Computed values

KRbCr2O3 [R-3m] / CHGNet 0.3.0 (machine-learned potential) (remark: without LO-TO splitting) / highest optical phonon frequency at Γ 527 1/cm